Calculations on Ga$_{3}$Sc$_{4}$N$_{7}$ (Immm, #71) with HISS yield a theoretical band gap of 2.97 eV.
With PET-OMat-S (machine-learned potential), we obtain for Hg$_{2}$ZnAu$_{6}$Pt$_{3}$ (Cmm2, #35) (+2% biaxial strain in the (100) plane) a volume of 17.8 Å³/atom.
With PBEsol, we obtain for RhMg$_{2}$ (P-3m1, #164) (remark: without LO-TO splitting) a highest zone-center phonon frequency of 371 cm-1.
Calculations on ZnCd$_{5}$STe$_{5}$ (P3m1, #156) with PBEsol yield a volume of 31.4 Å³/atom.
With PBEsol, we obtain for ZnPd$_{2}$MgLa (I-4m2, #119) a formation energy of -0.63 eV/atom.
Calculations on Al$_{6}$Cu$_{3}$ScHf$_{2}$ (C2/m, #12) with HSE06 yield a volume of 16.2 Å³/atom.
Calculations on PdLaSi (I4$_{1}$md, #109) (+2.25% uniaxial strain along [110]) with r2SCAN yield a volume of 22.6 Å³/atom.
With M06-SX, we obtain for PtCo$_{3}$N (Pm-3m, #221) a theoretical band gap of 0.00 eV.
With r2SCAN, we obtain for Hg$_{3}$BeS$_{2}$Te$_{2}$ (R3m, #160) (remark: without LO-TO splitting) a highest zone-center phonon frequency of 582 cm-1.
Calculations on In$_{2}$SrI$_{4}$ (C2/m, #12) (-0.8% biaxial strain in the (010) plane) with rev-vdW-DF2 yield a theoretical smallest direct gap of 2.455 eV.
With r2SCAN, we obtain for SrLa2PbO6 (R-3) a lowest optical phonon at the zone centre (negative if imaginary) of 111.8 cm⁻¹, a mean electronic relative permittivity of 4.270, a long-wavelength refractive index (mean over directions) of 2.066 and a birefringence (extraordinary less ordinary index) of -0.046.
With M06-SX, we obtain for GaScN$_{2}$ (P4mm, #99) (on the lattice of ScAlN2) a theoretical smallest direct gap of 1.716 eV.
With TASK, we obtain for disodium hexafluorozirconate (P-62m, #189) a theoretical smallest direct gap of 8.502 eV.
Calculations on Ge$_{9}$C (R3m, #160) (-0.8% uniaxial strain along [0001]) with PBEsol yield a lowest optical phonon at the zone centre (negative if imaginary) of 46.13 cm⁻¹.
Calculations on Cu$_{4}$Si (Im-3m, #229) with PET-MAD-S 1.6 (machine-learned potential) yield a shear modulus (Hill average) of 38.42 GPa, a Young's modulus (Hill average) of 102.8 GPa, an elastic constant C11 of 132.6 GPa, an elastic constant C12 of 92.12 GPa, an elastic constant C44 of 58.97 GPa and a Poisson's ratio (Hill average) of 0.338.
Calculations on Zn₃STeSe (Cc) with r2SCAN yield a mean electron effective mass of 0.14 m_e.